First-principles data

r2SCAN gives YMn₂Al₂C in P4/mmm (treated as non-magnetic) an atomic volume of 13.9 Å³ per atom. r2SCAN gives Zr₁₈Nb₅Mo₃Co₂ in P6̄m2 an atomic volume of 20.7 Å³ per atom. r2SCAN predicts that Zr₂FeZn in Fm3̄m has an atomic volume of 17.7 Å³ per atom. r2SCAN predicts that RuOs₂O₆ in P4₂/mnm has an atomic volume of 10.6 Å³ per atom. r²SCAN+U gives Mn₂BO₄ in Pnma an atomic volume of 9.9 Å³ per atom. r2SCAN predicts that Cu4MgO3 in P21/m has an atomic volume of 10.4 Å³ per atom. r²SCAN+rVV10 predicts that K₇P₃ in P6₃/mmc (treated as non-magnetic) has an atomic volume of 31.8 Å³ per atom. r²SCAN+rVV10 gives La₄NiSb₅ in P4/nmm an atomic volume of 30.6 Å³ per atom.